gas-phase reaction Cu(hfac)2 + H2 → CuH(hfac) + Hhfac, hfac: hexafluoroacetylacetonato
functional: ωB97M(2)//PBE0-D3(BJ)
remark: not checked against measurements
reaction enthalpy at 298 K: 150.1 kJ/mol

gas-phase reaction RuO4 + SiF(OH)(OSiH3)2 → RuO3(OSiF(OSiH3)2)(OH), second reactant: a molecular model of a silanol beside a fluoride; surface modeled: silica
functional: PW6B95-D3(BJ)//ωB97X-D3(BJ)
remark: not checked against measurements; a species has a lower, rearranged form
reaction enthalpy at 298 K: 96.6 kJ/mol

gas-phase abstraction Ir(EtCp)(chd) + CH3 → Ir(cyclo[C(CHCH3)CHCHCHCH])(chd) + CH4, chd: 1,3-cyclohexadiene
functional: PBE0-D3(BJ)//ωB97X-D3(BJ)
remark: the same calculation in ωB97M-V missed its lab check on transition metals' reaction enthalpies
reaction enthalpy at 298 K: -67.4 kJ/mol

gas-phase insertion Pt(CH3)2(cod) + SiF2 → Pt(SiF2CH3)(CH3)(cod), cod: 1,5-cyclooctadiene
functional: ωB97M-V//ωB97X-D3(BJ)
remark: this method missed its lab check on transition metals' reaction enthalpies
reaction enthalpy at 298 K: -248.9 kJ/mol
Gibbs energy of reaction at 100 °C and 1 bar: -186.5 kJ/mol
Gibbs energy of reaction at 200 °C and 1 bar: -169.1 kJ/mol
Gibbs energy of reaction at 300 °C and 1 bar: -151.8 kJ/mol
Gibbs energy of reaction at 400 °C and 1 bar: -134.6 kJ/mol

gas-phase reaction Si(NHtBu)4 → Si(NH2)(NHtBu)3 + Me2C=CH2
functional: ωB97M-V//PBE0-D3(BJ)
remark: not checked against measurements
reaction enthalpy at 298 K: 64.5 kJ/mol
Gibbs energy of reaction at 298 K and 1 bar: 3 kJ/mol
Gibbs energy of reaction at 500 K and 1 bar: -41 kJ/mol
Gibbs energy of reaction at 700 K and 1 bar: -85 kJ/mol

gas-phase reaction SiI4 → SiI2 + I2
functional: optB88-vdW//PBE0-D3(BJ)
remark: not checked against measurements
reaction enthalpy at 298 K: 240.8 kJ/mol

gas-phase reaction Rh(C2H4)2(acac) → Rh(C2H4)(acac) + C2H4, acac: acetylacetonate
functional: CCSD(T)//PBE0-D3(BJ)
remark: not checked against measurements
reaction enthalpy at 298 K: 184.6 kJ/mol

gas-phase reaction TaF4(NEt2) → TaHF4 + EtN=CHMe
functional: r²SCAN-D4//PBE0-D3(BJ)
remark: not checked against measurements
reaction enthalpy at 298 K: 201.5 kJ/mol

gas-phase reaction Ti(NMe2)3(NiPr2) → Ti(NHiPr)(NMe2)3 + propene
functional: ωB97M-V//PBE0-D3(BJ)
remark: not checked against measurements
reaction enthalpy at 298 K: 70.9 kJ/mol
Gibbs energy of reaction at 298 K and 1 bar: 9 kJ/mol
Gibbs energy of reaction at 500 K and 1 bar: -32 kJ/mol
Gibbs energy of reaction at 700 K and 1 bar: -72 kJ/mol

oxygen atom transfer between Co(CO)3 and N2O to give CoO(CO)3 and N2 in the gas phase
functional: PW6B95-D3(BJ)//ωB97X-D3(BJ)
remark: the same calculation in ωB97M-V missed its lab check on transition metals' reaction enthalpies
reaction enthalpy at 298 K: -85.2 kJ/mol

gas-phase reaction RuCpEt(CO)2 → RuCpH(CO)2 + C2H4
functional: PBE0-D3(BJ)
remark: not checked against measurements
reaction enthalpy at 298 K: 72.5 kJ/mol
reaction entropy at 298 K and 1 bar: 156 J/(mol K)

the gas-phase abstraction HfI4 + CH3 → HfI3 + CH3I
functional: ωB97M-V//ωB97X-D3(BJ)
remark: this method missed its lab check on transition metals' reaction enthalpies; strong spin-orbit coupling is left out
reaction enthalpy at 298 K: 104.9 kJ/mol
Gibbs energy of reaction at 100 °C and 1 bar: 94.1 kJ/mol
Gibbs energy of reaction at 200 °C and 1 bar: 90.9 kJ/mol
Gibbs energy of reaction at 300 °C and 1 bar: 87.9 kJ/mol
Gibbs energy of reaction at 400 °C and 1 bar: 85.0 kJ/mol

the gas-phase ligand exchange Rh(CH2CHCH2)3 + SiH2Cl2 → Rh(CH2CHCH2)2Cl + SiH2ClCH2CHCH2
functional: ωB97M-V//ωB97X-D3(BJ)
remark: not checked against measurements
reaction enthalpy at 298 K: 43.9 kJ/mol
Gibbs energy of reaction at 100 °C and 1 bar: 28.3 kJ/mol
Gibbs energy of reaction at 200 °C and 1 bar: 25.3 kJ/mol
Gibbs energy of reaction at 300 °C and 1 bar: 22.4 kJ/mol
Gibbs energy of reaction at 400 °C and 1 bar: 19.8 kJ/mol

gas-phase reaction Hf(NMe2)3(OiPr) → Hf(NMe2)3(OH) + propene
functional: r²SCAN-D4//PBE0-D3(BJ)
remark: not checked against measurements
reaction enthalpy at 298 K: 73.2 kJ/mol

gas-phase protolysis InCp + HCOOH → In(HCOO) + CpH
functional: CCSD(T)//ωB97X-D3(BJ)
reaction enthalpy at 298 K: 5.0 kJ/mol

the gas-phase silylation Hf(N(CH3)2)4 + SiH4 → Hf(N(CH3)2)3(SiH3) + HN(CH3)2
functional: PW6B95-D3(BJ)//ωB97X-D3(BJ)
remark: not checked against measurements
reaction enthalpy at 298 K: 76.5 kJ/mol

gas-phase reaction Zr(NEtMe)4 + H2O → Zr(NEtMe)3(OH) + HNEtMe
functional: ωB97M(2)//PBE0-D3(BJ)
remark: not checked against measurements
reaction enthalpy at 298 K: -66.7 kJ/mol

gas-phase reaction InH2(vinyl) → InH + C2H4
functional: ωB97M-V//PBE0-D3(BJ)
remark: not checked against measurements
reaction enthalpy at 298 K: -8.8 kJ/mol
Gibbs energy of reaction at 298 K and 1 bar: -43 kJ/mol
Gibbs energy of reaction at 500 K and 1 bar: -67 kJ/mol
Gibbs energy of reaction at 700 K and 1 bar: -88 kJ/mol

gas-phase reaction SiCl3N(C(CH3)(NCH(CH3)2))(CH(CH3)2) → CH3CH(CH3)NC(CH3)NC(CH3)CH3 + SiHCl3
functional: rev-vdW-DF2//PBE0-D3(BJ)
remark: not checked against measurements
reaction enthalpy at 298 K: 150.1 kJ/mol

gas-phase reaction Ir(acac)(cod) → Ir(cyclo[CH2CH2CHCHCH2CHCHCH])(acac) + H, acac: acetylacetonate, cod: 1,5-cyclooctadiene
functional: r²SCAN+rVV10//PBE0-D3(BJ)
remark: not checked against measurements
reaction enthalpy at 298 K: 357.7 kJ/mol

gas-phase silylation reaction WOF4 + Si2H6 → WO(SiH3)F3 + SiH3F
functional: CCSD(T)//ωB97X-D3(BJ)
remark: not checked against measurements
reaction enthalpy at 298 K: -3.4 kJ/mol

gas-phase silylation reaction TiI4 + Si2H6 → Ti(SiH3)I3 + SiH3I
functional: ωB97M-V//ωB97X-D3(BJ)
remark: not checked against measurements
reaction enthalpy at 298 K: 56.6 kJ/mol
Gibbs energy of reaction at 100 °C and 1 bar: 48.9 kJ/mol
Gibbs energy of reaction at 200 °C and 1 bar: 46.7 kJ/mol
Gibbs energy of reaction at 300 °C and 1 bar: 44.6 kJ/mol
Gibbs energy of reaction at 400 °C and 1 bar: 42.4 kJ/mol

the gas-phase reaction cyclo[C(CH2CH3)(SiCl3)CHCHCHCH] → EtCp + SiCl3
functional: PBE0-D3(BJ)
remark: not checked against measurements
reaction enthalpy at 298 K: 282.6 kJ/mol
reaction entropy at 298 K and 1 bar: 201 J/(mol K)

gas-phase reaction AsEt3 + HF → AsEt2F + C2H6
functional: ωB97M-V//PBE0-D3(BJ)
reaction enthalpy at 298 K: -55.5 kJ/mol
Gibbs energy of reaction at 298 K and 1 bar: -60 kJ/mol
Gibbs energy of reaction at 500 K and 1 bar: -64 kJ/mol
Gibbs energy of reaction at 700 K and 1 bar: -67 kJ/mol

gas-phase reaction CH3C(CH3)C(CH3)CH3 → CH3C(CH2)C(CH3)CH3 + H
functional: r²SCAN+rVV10//PBE0-D3(BJ)
remark: not checked against measurements
reaction enthalpy at 298 K: 331.0 kJ/mol

gas-phase reaction AlBr3 + HF → AlFBr2 + HBr
functional: r²SCAN-D4//PBE0-D3(BJ)
reaction enthalpy at 298 K: -25.7 kJ/mol

gas-phase reaction SiH3N(C(CH3)(NCH(CH3)2))(CH(CH3)2) → SiH3N(C(CH3)(NCH(CH3)2))(CHCH3) + CH3
functional: RPBE//PBE0-D3(BJ)
remark: not checked against measurements
reaction enthalpy at 298 K: 255.6 kJ/mol

gas-phase reaction Hf(CH3)2Cp2 + SiH(NH2)3 → HfH(CH3)Cp2 + Si(CH3)(NH2)3, second reactant: a molecular model of a hydride on nitride; surface modeled: silicon nitride
functional: ωB97M-V//ωB97X-D3(BJ)
remark: not checked against measurements
reaction enthalpy at 298 K: -19.8 kJ/mol
Gibbs energy of reaction at 100 °C and 1 bar: -24.0 kJ/mol
Gibbs energy of reaction at 200 °C and 1 bar: -25.0 kJ/mol
Gibbs energy of reaction at 300 °C and 1 bar: -25.9 kJ/mol
Gibbs energy of reaction at 400 °C and 1 bar: -26.9 kJ/mol

gas-phase reaction SiH3CH3 → CH4 + SiH2
functional: rev-vdW-DF2//PBE0-D3(BJ)
remark: not checked against measurements
reaction enthalpy at 298 K: 216.5 kJ/mol

gas-phase reaction GaH2(CF3) → GaH + CHF3
functional: CCSD(T)//PBE0-D3(BJ)
remark: not checked against measurements
reaction enthalpy at 298 K: 23.5 kJ/mol

gas-phase silylation Ir(Me-amd)(CO)2 + SiH4 → Ir(SiH3)(CO)2 + HMe-amd, HMe-amd: N,N'-dimethylacetamidine, Me-amd: N,N'-dimethylacetamidinate
functional: ωB97M-V//ωB97X-D3(BJ)
remark: not checked against measurements
reaction enthalpy at 298 K: 114.0 kJ/mol
Gibbs energy of reaction at 100 °C and 1 bar: 96.3 kJ/mol
Gibbs energy of reaction at 200 °C and 1 bar: 90.5 kJ/mol
Gibbs energy of reaction at 300 °C and 1 bar: 84.4 kJ/mol
Gibbs energy of reaction at 400 °C and 1 bar: 78.2 kJ/mol

gas-phase oxidative addition Ir(EtCp) + HCl → IrH(EtCp)Cl
functional: ωB97M-V//ωB97X-D3(BJ)
remark: this method missed its lab check on transition metals' reaction enthalpies; strong spin-orbit coupling is left out
reaction enthalpy at 298 K: -344.0 kJ/mol
Gibbs energy of reaction at 100 °C and 1 bar: -282.3 kJ/mol
Gibbs energy of reaction at 200 °C and 1 bar: -265.3 kJ/mol
Gibbs energy of reaction at 300 °C and 1 bar: -248.3 kJ/mol
Gibbs energy of reaction at 400 °C and 1 bar: -231.3 kJ/mol